compound	space group	case	method	average DOS within approximately ±0.4 eV of the Fermi level [states/eV per atom]
monoclinic Sn$_{3}$PbGe$_{4}$Si$_{4}$	#8	-1% [010] uniaxial strain	rev-vdW-DF2	0.067